Computed values

- gallium zinc oxide (amorphous, 1 Ga per 2 Zn), O atom (bonded to 4 Zn; 3.00 Å from the defect) at interstitial H (charge -1; as a hydroxyl; nearest metals Zn at 2.2 Å, Zn at 2.4 Å, Zn at 2.4 Å, Zn at 2.5 Å and Zn at 2.6 Å): HSE06 on r2SCAN geometries (remark: such values missed their lab check; a learned potential made the glass; metals trap two of the electrons, and in HSE06 such forms are almost never as stable as charge +1; includes a lasting rearrangement of the glass) ¹⁷O quadrupolar coupling constant C_Q -1.73 MHz
- amorphous In-Zn oxide (In:Zn = 1:5), Zn atom (bonded to 4 O; 3.50 Å from the defect) at an O vacancy holding two H (charge +2; as one H on metal and a hydroxyl; the missing O was bonded to 2 In and 2 Zn; nearest metals Zn at 1.8 Å, In at 2.4 Å, In at 2.4 Å, Zn at 2.8 Å and Zn at 3.6 Å): DFT-r2SCAN (remark: such values missed their lab check; a learned potential made the glass) C_Q(⁶⁷Zn) 14.1 MHz, electric field gradient asymmetry parameter 0.33
- surface obtained by adding 7.6 S atoms per nm² to bare Mo(100), recoil ejection of S from the surface, PKA: outermost S with 5 S–Mo bonds to the surface, direction: outward normal, cell: 0.79 nm², temperature: 0 K: r2SCAN molecular dynamics (remark: not checked against measurements) estimated asymptotic outward kinetic energy of S for an initial recoil energy of 5.938 eV 0.19 eV, estimated asymptotic outward kinetic energy of S for an initial recoil energy of 8.043 eV 2.36 eV
- reaction Al(dmap)I2* → AlI2* + dmap* on Al-terminated NiAl(100), dmap: 1-dimethylamino-2-propoxide: harmonic transition-state theory on optB88-vdW//rev-vdW-DF2 (remark: the same calculation in rev-vdW-DF2 missed its lab check on barriers; an adsorbate has partly split; close to its periodic image, so may depend on the cell's size) log10 kb (s⁻¹ per site, unit coverages) at 300 °C 7.1
- the gas-phase dissociative electron attachment e⁻ + Mn(CF3)(CO)5 → Mn(CO)5⁻ + CF3: r2SCAN-D4//ωB97X-D3(BJ) (remark: not checked against measurements; the double hybrid and the other functionals disagree) thermochemical onset at 0 K -0.54 eV
- TiN(001)/amorphous SiO2/TiN(001) with an excess of 1.7 O atoms nm⁻², Ti atom (bonded to 5 N at 2.02 to 2.14 Å and 1 H at 2.08 Å; bonded to the added H; in the electrode's outer plane) at H on O's site (2.0 Å into the amorphous SiO2 from the electrode's outer plane) in a stack: LAK ΔSCF on r2SCAN geometries (remark: atoms' shifts narrowly missed their lab check; one small model of the interface) Ti 2p3/2 CEBE (zero at EF, scale calibrated to one measured line) 455.12 eV, Ti 2p binding energy shift with respect to the average peak position within the electrode without the defect 0.15 eV
- borophosphosilicate glass with three B and two P to 14 Si (modelled as Si28B6P4O75), reaction P-O + HBr → P-Br + H-O of one molecule with one P-O bond, at one 1.58 Å bond picked as typical, with the attacked P bonded to 4 O, and the leaving O to 1 B and 1 P at an angle of 140° to the bond: r2SCAN+rVV10 (remark: this method missed its lab check on reaction energies; the glass is a bond-switching model; other bonds change too) overall reaction energy from the free gas molecule and guest-free glass to the product (negative if downhill) 0.52 eV
- Ga-adatom-stabilized clean GaN(0001)-(2×2) surface, reaction NH2N(CH3)2(g) → NH2* + N(CH3)2* (dissociative adsorption; NH2 goes to the Ga rest atom and N(CH3)2 to the Ga adatom) at an adatom and the nearest rest atom (bare Ga and bare Ga), surface cell area 1.05 nm²: transition-state theory on HSE06-D3(BJ)//r2SCAN+rVV10 (remark: r2SCAN+rVV10 missed its lab check on barriers) log10 of the gas-surface reaction rate in s⁻¹ per free site at a reactant gas pressure of 1 Torr and 700 °C 3.4, log10 of the gas-surface reaction rate in s⁻¹ per free site at a reactant gas pressure of 1 Torr and 900 °C 3.2, log10 of the gas-surface reaction rate in s⁻¹ per free site at a reactant gas pressure of 1 Torr and 1100 °C 3.0, log10(k/s⁻¹) from the adsorbed state at 700 °C 7.3, log10(k/s⁻¹) from the adsorbed state at 900 °C 8.4, log10(k/s⁻¹) from the adsorbed state at 1100 °C 9.2
- cubic lanthanum oxide, interstitial Pt atom: DFT-HSE06 shortest Pt–O bond length, q = +4 2.06 Å, shortest Pt–O bond length, q = +2 2.08 Å, shortest Pt–O bond length, q = 0 1.99 Å
- Si-Br cleavage in Si(SiH3)3-Br by F⁻ (halogen-etched Si cluster model, aqueous), 1 M etchant, 3 more waters treated explicitly, associative channel: DLPNO-CCSD(T)/CBS//B3LYP-D4 plus ωB97M-V/SMD solvation (remark: this method missed its lab check; the change with temperature is unreliable; rough, as its top isn't a saddle) log10 of the reaction rate per bond in 1/s from the Eyring equation at 80 °C with 1 M etchant 5.3
- aqueous equilibrium [Sr(C2H6O7P2)(H2O)5] + 2 H2O ⇌ [Sr(C2H5O7P2)(H2O)7]⁻ + H⁺, ligand, in any protonation state: 1-hydroxyethane-1,1-diphosphonate: r2SCAN-D4/SMD//B3LYP-D4 with no outer waters and a literature proton hydration energy (remark: the same calculation in ωB97M-V/SMD missed its lab check; the method's mean absolute error on like measurements is 4.0 log units) dissociation constant (pKa, 25 °C) 9.6
- cubic CoSi (cobalt monosilicide) (No. 198), free-standing wire, 1.35 nm across and running along [110],, 84 atoms per unit cell, composition Co42Si42: RPBE on rescaled r2SCAN geometries largest atomic moment, m_max 1.27 Bohr magnetons, minimum local magnetic moment (negative if antiparallel to the largest) -0.44 Bohr magnetons, net total of the atom-resolved magnetic moments (84-atom cell) 10.06 Bohr magnetons
- clean Cu2O(111) surface, surface Cu atom (bonded to O and H, and to C of the adsorbate; 0.7 Å below the adsorbate-free surface's top heavy atom) beside reacted SiH2(NHtBu)2 (split into C8H21N2Si (on Cu and O) and OH (with O from the slab, with no bond to the surface)), adsorption density 0.81 nm⁻²: PBEsol ΔSCF on r2SCAN+rVV10 geometries (remark: its lab check passed, but had no case like this; another termination may be more stable; the surface is metastable, as it has a lower form; includes a rearrangement of the slab; its calibration, in a metal, may not carry over; other products may be lower; less sure for a transition metal in a compound) BE(Cu 2p3/2) relative to E_vac of the surface prior to adsorption (single-line experimental calibration) 937.60 eV
- clean Co(0001), C atom (bonded to H, 2 C and Co; one of 5 alike) of intact adsorbed CoCp(CO)2, adsorption density 1.19 nm⁻²: r2SCAN on r2SCAN+rVV10 geometries initial-state Bader charge of C (no core hole) -0.13 e, net Bader charge of the core-ionized carbon atom, core-hole charge included -1.25 e, Bader electron gain ΔN of the adsorbate in response to core ionization (overestimates the transferred charge) 0.77, initial-state ΔBE(C 1s) range across like atoms (max − min) 0.07 eV
- the reaction Ru(CH3C(O)CHC(CH2)O)(acac)2* → Ru(acac)2* + CH3C(O)CHC(CH2)O* on Ru(10-11), acac: acetylacetonate: harmonic transition-state theory on r2SCAN+rVV10//rev-vdW-DF2 (remark: the same calculation in rev-vdW-DF2 missed its lab check on barriers) log10 kb (s⁻¹ per site, unit coverages) at 300 °C -2.8
- alpha-beryllium oxide, B at the Be position paired with F at the O position, charge state +1, Cs symmetry: RPBE at r2SCAN's lattice average B–O bond length over 3 bonds to the defect B 1.506 Å, average F–Be bond length over 3 bonds to the defect F 1.668 Å
- cubic C (carbon) (No. 227), Be on a lattice site paired with O on a lattice site, charge state -1, Cs symmetry: DFT-r2SCAN average O–C bond length over 2 bonds to the defect O 1.457 Å, beryllium–oxygen bond distance in the defect center 1.616 Å, net integrated spin magnetization 1 Bohr magnetons
- baddeleyite (zirconia), Cl at the O position paired with La at the Zr position, charge -1, spin 1/2, on the O site with 3 Zr at a mean 2.09 Å, about C1 symmetry, nucleus: O with 4 Zr at 2.13 to 2.23 Å, 2.13 Å from the atom with the most spin: PBEsol on HSE06 geometries isotropic hyperfine parameter a for ¹⁷O 1.00 MHz, anisotropic ¹⁷O hyperfine coupling constant b (A∥ = a + 2b) -2.75 MHz, nuclear quadrupole coupling constant of ¹⁷O -0.98 MHz, N↑ − N↓ in the atom's Voronoi cell 0.037 electrons
- 6-atom zinc cluster on the (111) surface of silver, unreacted adsorbed state: r2SCAN+rVV10 (remark: this method missed its lab check) E_upright/heaped − E_flat 0.05 eV
- cleavage of the Si–N bond of the silicon nitride cluster model SiF3-NHSiH3 by H3PO4 in aqueous solution, no additional explicit waters, 1 M etchant, associative pathway: PBE0-D3(BJ)/SMD//B3LYP-D4 (remark: this method missed its lab check) free energy of the pre-reaction complex with respect to the isolated reactants at 25 °C 19.9 kJ/mol, G(first intermediate, adduct) − G(separated reactants) at 25 °C 19.7 kJ/mol, Gibbs free energy change from the isolated reactants to the second transition state (hydrogen transfer) at 25 °C 23.7 kJ/mol, Gibbs free energy change from the separated reactants to the second intermediate, an adduct, at 25 °C -12.3 kJ/mol, free energy of the third transition state (Si-N bond breaking with hydrogen transfer) with respect to the isolated reactants at 25 °C 22.7 kJ/mol, ΔG(separated reactants → product complex) at 25 °C -26.9 kJ/mol
- indium gallium oxide (amorphous, 1 In per 2 Ga), Ga atom (bonded to 5 O; to 4 O without the defect; 3.85 Å from the defect) at interstitial H (charge -1; as a hydroxyl; nearest metals Ga at 2.5 Å, In at 2.7 Å, Ga at 2.8 Å, Ga at 3.0 Å and In at 3.1 Å): HSE06 on r2SCAN geometries (remark: such values missed their lab check; a learned potential made the glass; metals trap two of the electrons, and in HSE06 such forms are almost never as stable as charge +1; the sign means little, as η is near 1) C_Q(⁷¹Ga) -14.9 MHz
- diamond cubic Si (Fd-3m), Ge on Si's site next to S on Si's site, charge +1, spin 1/2, about C3v symmetry, nucleus: Si with 4 Si at 2.35 to 2.36 Å, 7.97 Å from the atom with the most spin, mean of 3 alike: PBEsol on HSE06 geometries (remark: the isotropic part lacks core polarization) ²⁹Si a_iso -11.2 MHz, A_dip(²⁹Si) (A∥ = A_iso + 2A_dip) -0.49 MHz
- hexagonal Ti (titanium) (No. 194), open [1-100] step on the (0001) surface, stepped (11-29) face without reconstruction, monolayer steps, 6.5 Å terrace width, two alternating step edges averaged: RPBE on rescaled PBEsol geometries (remark: such dipoles came out smaller than the few measured ones) step-edge dipole p_step per unit cell along the step (positive if the work function drops) 0.712 D
- monoclinic hafnium oxide (No. 14), Ba at the Hf position paired with an interstitial Cu atom, charge +1, spin 1, about C1 symmetry, nucleus: O with 1 Cu at 1.93 Å and 3 Hf at 2.12 to 2.19 Å, 1.93 Å from the atom with the most spin: PBEsol on HSE06 geometries isotropic hyperfine parameter a for ¹⁷O -14.4 MHz, anisotropic ¹⁷O hyperfine coupling constant b (A∥ = a + 2b) -10.1 MHz, nuclear quadrupole coupling constant of ¹⁷O -3.55 MHz, N↑ − N↓ in the atom's Voronoi cell 0.120 electrons
- amorphous multicomponent oxide with In, Ga and Zn cations in a mole ratio of 1:4:1, O atom (neighbours Ga at 1.95 Å (which has 5 O), Ga at 2.10 Å (5 O), In at 2.14 Å (5 O), In at 2.17 Å (6 O); 2.45 Å from the defect) at an O vacancy (charge 0; the missing O was bonded to 1 In, 2 Ga and 1 Zn; nearest metals Ga at 1.5 Å, Zn at 1.7 Å, Ga at 2.3 Å, In at 2.3 Å and Ga at 3.5 Å): HSE06 on r2SCAN geometries (remark: such values missed their lab check; a learned potential made the glass) ¹⁷O quadrupolar coupling constant C_Q -2.38 MHz, electric field gradient asymmetry parameter 0.43
- reaction Ni(PF3)* → Ni* + PF3* on Ni-terminated δ-Ni2Si(100) (axes b < a < c) precovered with 1.9 PF3 per nm², 1.05 nm² surface supercell: harmonic transition-state theory on r2SCAN+rVV10//rev-vdW-DF2 (remark: the same calculation in rev-vdW-DF2 missed its lab check on clean surfaces' barriers) 200 °C forward rate constant, log10(k/s⁻¹) 3.9, 300 °C forward rate constant, log10(k/s⁻¹) 5.4, 400 °C forward rate constant, log10(k/s⁻¹) 6.5, log10 kb (s⁻¹ per site, unit coverages) at 300 °C 5.4
- 4H-silicon carbide (No. 186), S at the C position paired with an interstitial F atom, 4H polytype, charge 0, spin 1/2, on the hexagonal site of C, about Cs symmetry, nucleus: Si with 4 C at 1.87 to 1.89 Å, 3.12 Å from the atom with the most spin, mean of 2 alike: PBEsol on HSE06 geometries (remark: probably depends on the cell's size; a mean over unlike nuclei or directions) N↑ − N↓ in the atom's Voronoi cell 0.016 electrons
- NiSi2 (Fm-3m), free-standing 1.24 nm thick (111) film, 12 atomic layers, both faces Si-terminated and cut 0.78 Å above the next Ni layer, with 8 N atoms/nm² adsorbed in an ordered layer on the top face: PBEsol on rescaled r2SCAN geometries (remark: not checked against measurements) surface binding energy per adsorbed N atom with respect to ½ N2 (negative if favourable, not ZPE-corrected) 1.20 eV
- zinc-blende SiGe (F-43m), P on Si's site next to a vacancy of Ge, an ordered alloy, net spin 0 μB at charge -1 and 1 μB at charge -2: HISS (remark: the same atoms are lower as another defect; a lower electronic state was found; from an extrapolated curve; such barriers missed their lab check, and real ones can be far lower) classical thermal barrier for hole capture from the 1D configuration-coordinate model, starting charge state -2 1.07 eV
- the aqueous cleavage of the Ge-O bond of GeH3-OH by F⁻, 3 further explicit waters, etchant at 1 mol/L, associative path: LC-ωPBE-D3(BJ)/SMD//B3LYP-D4 (remark: this method missed its lab check) ΔG(separated reactants → product complex) at 25 °C 91.7 kJ/mol
- amorphous In-Ga-Zn oxide (In:Ga:Zn = 3:2:1), In atom (bonded to 5 O; to 6 O without the defect; 2.38 Å from the defect) at an O vacancy holding one H (charge -1; as H on metal; the missing O was bonded to 1 In, 1 Ga and 2 Zn; nearest metals Ga at 1.8 Å, Zn at 1.8 Å, In at 2.4 Å, Zn at 2.4 Å and Ga at 2.6 Å): LAK on r2SCAN geometries (remark: such values missed their lab check, which had only other elements; a learned potential made the glass; it may ionize in a larger cell; metals trap two of the electrons, and in HSE06 such forms are almost never as stable as charge +1) ¹¹⁵In quadrupole coupling C_Q (eQV_zz/h) -142 MHz
- gas-phase ion-pair formation e⁻ + MgPhCl → MgCl⁻ + Ph⁺ + e⁻: ωB97M-V//ωB97X-D3(BJ) (remark: not checked against measurements) thermochemical onset at 0 K 9.63 eV